crystal & space group & case & theory & remark & result \\
\hline
clean (10-10) surface of β-Si$_3$N$_4$ & - & surface N atom (bonded to 3 Si; 2.0 Å below the adsorbate-free surface's top heavy atom; N-Si 1.73 to 1.77 Å) beside reacted HfCl4 (split into Cl2Hf (on N and Si) and 2 × Cl (on Si)), coverage 0.76 × 10¹⁴ cm⁻² & r2SCAN on r2SCAN+rVV10 geometries & other products may be lower & initial-state Bader charge of N (no core hole) -2.30 e; Bader atomic charge q(N) in the core-hole final state, hole charge counted -1.72 e \\
otherwise clean Ge(001)-2×1, strained by −1.5% in its plane & - & reaction PH2* → PH* + H* (decomposition of an adsorbed fragment; the group's H moves to a surface Ge atom that is two bonds from its site, and its P atom bonds to a surface Ge atom that is two bonds from its site) at the two atoms of one dimer (Ge-PH2 and Ge-H), 2.48 nm² cell & r2SCAN+rVV10 & not checked against measurements & reaction energy into the product at the optimal site identified 0.01 eV \\
gaseous MoS⁺ & - & quartet, cation of: molybdenum monosulfide & ωB97X-D3(BJ) & - & zero point energy (ZPE) 0.035 eV; harmonic wavenumber (ω$_e$) 567 cm⁻¹ \\
the reaction Ti(CH3)I3* → TiI3* + CH3* on Al-terminated Al3Ti(110) & - & - & rev-vdW-DF2 & this method missed its lab check & activation energy from the adsorbed reactant 0.39 eV \\
2H-molybdenum disulfide & - & vacant Mo site, total spin moment of 0 μB in the 0 charge state and 1 μB in the -1 charge state & HSE06 & the spin is unsure; may be a broken-symmetry spin state; such values missed their lab check & luminescence band width at 0 K for capture of an electron by the defect with charge 0 0.07 eV; luminescence band width at 0 K for capture of a hole by the defect with charge -1 0.06 eV \\
Si0.5Ge0.5(100)-(2×1), with one H on each dimer atom & - & reaction Ge-H* + Ru(tmm)(CO)3 → Ge-Ru(CO)3(tmm·H)* (Ru(tmm)(CO)3 = tricarbonyl(trimethylenemethane)ruthenium), 1.22 nm² cell & optB88-vdW//r2SCAN+rVV10 & not checked against measurements; one random arrangement of the alloy & energy change of reaction from isolated reactants to adsorbed products -1.21 eV \\
Ag & Fm-3m & Mg on Ag's site at the intrinsic stacking fault on (111) & r2SCAN (VASP) & - & ΔV$_{rel}$ at a site remote from the fault plane 0.8 Å³ \\
ruthenium aluminide & Pm-3m & freestanding 1.48-nm-thick (110)-oriented thin film, conduction along [001] at 300 K, 7 atomic planes thick & PBEsol + non-self-consistent spin-orbit coupling on rescaled r2SCAN geometries & not checked against measurements; functionals differ widely on its moments & ballistic Landauer conductance per width 20.9 G₀/nm; Sharvin conductance per unit area 1.10 ×10¹⁵ S/m²; ballistic G/A as a fraction of the bulk value 0.871; fraction of bulk conductivity at the same constant scattering time 0.705 \\
amorphous In-Ga-Zn oxide (In:Ga:Zn = 1:3:2) & - & In atom (bonded to 5 O at 2.08 to 2.30 Å), defect-free, quenched sample 5 & r2SCAN with semicore states & such values missed their lab check, which had only other elements; a learned potential made the glass; the sign means little, as η is near 1 & ¹¹⁵In NQCC (C_Q) 301 MHz \\
the gas-phase dissociation GaHBr → GaH + Br & - & - & r2SCAN-D4//ωB97X-D3(BJ) & not checked against measurements & 0 K bond dissociation energy 2.66 eV \\
Si$_{44}$N$_{62}$H$_{26}$ supercell representing amorphous SiN:H with 20 at% H & - & reaction Si-N + CH3OH → Si-OCH3 + H-N of one molecule with one Si-N bond, scission of a representative 1.76 Å bond, with 4 N around the attacked silicon and 3 Si around the leaving nitrogen, whose other bonds lie 120° and 122° from it & rev-vdW-DF2 on r2SCAN+rVV10 geometries & the same calculation in r2SCAN+rVV10 missed its lab check on reaction energies; the glass is a bond-switching model; the attacked bond doesn't fully break; includes a lasting rearrangement of the glass & reaction energy ΔE referenced to the isolated molecule and the bare glass, negative if favorable 2.48 eV \\
rutile germanium dioxide & P4$_2$/mnm & substitutional S impurity at the O site, neutral defects, 1 × 10²⁰ cm⁻³, 300 K, RTA & HSE06 (partly with r2SCAN force constants) + T-matrix and Boltzmann transport & the same calculation in r2SCAN missed its lab check & frequency below which phonons carry 50% of the heat 4.0 THz; MFP below which phonons contribute 50% of the lattice thermal conductivity 49 nm \\
In-Ga-Zn oxide (amorphous, 1:3:6 metal atomic ratio) & - & Zn atom (neighbours O at 1.87, 1.96 and 1.98 Å; nearest metal Ga at 3.02 Å; 1.94 Å from the defect) with the most spin in its sphere at an O vacancy (charge +1; the missing O was bonded to 1 In, 2 Ga and 1 Zn; nearest metals Ga at 1.7 Å, Zn at 1.9 Å, In at 2.5 Å, Ga at 2.7 Å and Ga at 3.0 Å) & r²SCAN & not checked against measurements; a learned potential made the glass; it may ionize in a larger cell; the isotropic part lacks core polarization; this form is never the stable one in HSE06 & isotropic part of the ⁶⁷Zn hyperfine interaction 226 MHz; smallest-magnitude principal value of the ⁶⁷Zn hyperfine tensor 219 MHz; principal value of A(⁶⁷Zn) with the second-largest magnitude 220 MHz; largest-magnitude principal component of the zinc-67 hyperfine interaction 240 MHz \\
low-density amorphous InGaZnO$_4$ (5.53 g/cm³) & - & O atom (bonded to 2 Ga and 2 Zn; to 1 Ga and 2 Zn without the defect; 3.44 Å from the defect) at an O vacancy holding one H (charge -1; as H on metal; the missing O was bonded to 2 In and 1 Ga; nearest metals In at 1.4 Å, In at 2.1 Å, Ga at 2.7 Å, Ga at 3.2 Å and Zn at 3.2 Å) & r²SCAN & not checked against measurements; a learned potential made the glass; it may ionize in a larger cell; metals trap two of the electrons, and in HSE06 such forms are almost never as stable as charge +1; without the cell's charged background, about 0.2 eV higher per unit of positive charge; with the core hole its sign may differ & O 1s BE shift (initial state only) vs. mean O BE of the defect-free film -0.40 eV; change in the atom's initial-state O 1s binding energy on introducing the defect 0.41 eV \\
tantalum & Im-3m & freestanding 1.17-nm-thick (110)-oriented thin film, 5 atomic layers thick, top surface covered by an ordered oxygen overlayer at 6.5 atoms nm⁻² & r²SCAN & - & DOS(E$_F$) normalised by the number of atoms in the conductor 1.22 states/(eV atom) \\
gaseous Hf(NMe2)2(OH)2 & - & name: bis(dimethylamido)dihydroxohafnium & binary-encounter-Bethe (BEB) theory on Hartree-Fock orbitals with an ωB97M-V threshold & not checked against measurements; Hartree-Fock's electronic state may differ from DFT's & maximum total electron ionization cross section σ$_{max}$ 23.1 Å²; electron energy at the ionization cross section maximum 80 eV \\